Within PBEsol, WTa$_{2}$ZrC$_{4}$ [I$\bar{4}$m2] (remark: without LO-TO splitting) is found to have an ω$_{max}$(Γ) of 674 1/cm.
In substituting for Zn in LaHg2Zn [Fm-3m] (1 in 8) was studied in PBEsol, where its DOS near E$_{F}$ (about ±0.4 eV) equals 0.425 states/eV per atom.